Computed values

| Compound | Symmetry | System | Method | Remark | Result |
|---|---|---|---|---|---|
| As2 Fe2 O7 | C2/m | - | PBEsol | - | lowest q = 0 optical phonon frequency ν<sub>opt</sub> (minus sign if imaginary) -74.57 cm-1 |
| Au5 In1 | P-62m | - | PET-MAD-S 1.6 (machine-learned potential) | - | V/N 18.4 A^3/atom |
| Ge3 Pb1 Si2 | P3m1 | on the lattice of SnSi2Ge3 | r2SCAN | - | average DOS within approximately ±0.4 eV of the Fermi level 0.167 states/eV per atom |
| Ag1 Ga2 Nb1 | P4/mmm | - | PBEsol | - | enthalpy of formation -0.22 eV per atom |
| Li2 Pt1 Sb1 | F-43m | - | PET-OMAD-S (machine-learned potential) | - | bulk elastic modulus 84 GPa |
| Cd3 Se2 Te1 | P3m1 | - | HSE06 | - | calculated energy gap 0.96 eV |
| Co1 Cu7 | Fm-3m | - | AM05 | not the ground state; doubtful: it includes the strain energy of another functional's geometry | enthalpy of formation 0.09 eV per atom |
| Pt1 S1 Se5 Sn2 | P3m1 | at 4 GPa | rVV10 | - | lowest q = 0 optical phonon frequency ν<sub>opt</sub> (minus sign if imaginary) 32.18 cm-1 |
| Al5 N2 P2 Sb1 | R3m | - | LDA | doubtful | average DOS within approximately ±0.2 eV of the Fermi level 0.213 states/eV per atom |
| C1 Ge1 Si8 | R3m | - | PET-OMat-S (machine-learned potential) | - | enthalpy of formation 0.19 eV per atom |
| Co1 Ni1 Si2 Zr1 | I-4m2 | +1% uniaxial strain along [001] | PET-OMat-S (machine-learned potential) | - | lowest q = 0 optical phonon frequency ν<sub>opt</sub> (minus sign if imaginary) 159.6 cm-1 |
| As2 Ga3 N1 | P3m1 | at 3 GPa | MS-PBEl | - | V/N 18.5 A^3/atom |
| B2 Hf1 Re1 | Amm2 | - | PET-OMAD-S (machine-learned potential) | - | enthalpy of formation -0.60 eV per atom |
| Al1 As1 Ga2 P2 | P-3m1 | at 3 GPa | HSE06 | without LO-TO splitting | ω<sub>max</sub>(Γ) 308 cm-1 |
| Al1 As2 Ga5 Sb4 | P3m1 | - | MACE-MPA-0 (machine-learned potential) | - | elastic stiffness c44 9.95 GPa; Poisson's ratio ν<sub>H</sub> in the Hill approximation 0.333; Vickers hardness predicted by an empirical model 2.403 GPa; isotropic aggregate V<sub>P</sub> 3.580 km/s; transverse sound velocity v<sub>t</sub> of the polycrystalline aggregate 1.791 km/s; elastic Debye temperature θ<sub>D</sub> 196.4 K |
| ZrPt5As | P4/mmm | - | PBEsol | - | room-temperature resistivity 52.7 micro-ohm cm |
| SrCaTi2N4 | P4mm | - | r2SCAN | - | enthalpy of formation -1.62 eV per atom |
| Au1 Ba1 In1 | P-6m2 | - | HSE06 | - | V/N 31.4 A^3/atom |
| Hg1 Mg2 S1 Se2 | P3m1 | - | r2SCAN+D3(BJ)+SOC | - | hole conductivity effective mass (directional harmonic mean) 0.287 m_e |
| B1 La1 N1 Ru1 | P4/nmm | - | r2SCAN | doubtful | ab-plane electron-phonon resistivity at room temperature 26.30 micro-ohm cm; electron-phonon coupling constant λ 0.798 |
| Li2 Mg1 Se4 Sn1 | I-4 | - | PET-OMAD-S (machine-learned potential) | - | V/N 25.4 A^3/atom |
| CaHf2Pt2 | I4/mmm | - | r2SCAN+SOC | - | enthalpy of formation -0.95 eV per atom |
| Br2 K1 Rb1 | R-3m | - | LDA | - | calculated energy gap 4.21 eV |
| Cu2 La1 Pt3 | Cmmm | - | r2SCAN | - | average DOS within approximately ±0.2 eV of the Fermi level 0.417 states/eV per atom; direction-averaged Drude plasma frequency 4.662 eV; bulk resistivity × MFP, directional mean 14.38 10⁻¹⁶ Ω m² |